Calculated properties

HfTiAg (P4/nmm) by MACE-MPA-0 (machine-learned potential) => E$_f$ -0.05 eV atom⁻¹
monoclinic HfSTe (C2/m) by HSE06 hybrid DFT => near-Fermi-level density of states (DOS, window half-width ≈ 0.2 eV) 0.083 states/eV per atom